compound	space group	system	theory	Ga-N bond length (most elongated bond of this type) under a tensile strain of 12.5% [Å]	Ga-N bond length (most elongated bond of this type) under a tensile strain of 13.4% [Å]	Ga-N bond length (most elongated bond of this type) under a tensile strain of 15% [Å]	Ga-N bond length (most elongated bond of this type) under a tensile strain of 17.5% [Å]
gallium(III) nitride	P6<sub>3</sub>mc	ordered alloy formed by replacing 1 out of every 8 Ga atoms with Al, B4 parent lattice, cell formula Ga<sub>7</sub>AlN<sub>8</sub>, cell symmetry P3m1, total charge 0, tensile axis [0001], uniaxial stress conditions	DFT-r2SCAN	2.200	2.242	2.318	2.610